First-principles data

Task: estimate the PET-OMat-S (machine-learned potential) result for trigonal AlMg2Y3 (P-3m1, no. 164) (lattice parameters set to Mg2Y3In values).
Answer: GH 27.76 GPa, Hill Young's modulus EH 68.07 GPa, C11 89.52 GPa, C12 22.29 GPa, C13 12.42 GPa and C33 99.52 GPa

Task: estimate the HSE06 result for trigonal O8ScSe2Tl (P-3m1, no. 164).
Answer: theoretical electronic band gap 5.77 eV

Q: What does PET-OMat-S (machine-learned potential) give for tetragonal Al2Fe2PtRhTi2 (P-4m2, no. 115) (remark: without LO-TO splitting)?
A: The highest optical phonon frequency at Γ is 402 cm-1.

Q: What does MS1 give for trigonal Hf3S3Se2Te (P3m1, no. 156)?
A: The density of states within about 0.2 eV of the Fermi energy is 0.176 states/eV per atom.